Simulation summary

DFT-r2SCAN run on CaBiMgO4 (space group Imma) finished: quadrupole coupling size (Bi) = 270 MHz, highest NQR line (Bi) = 43.3 MHz, field gradient Vzz (Mg) = -0.72 ×10²¹ V/m², field gradient's asymmetry (Mg) = 0.22, quadrupole coupling size (Mg) = 3.47 MHz, highest NQR line (Mg) = 1.03 MHz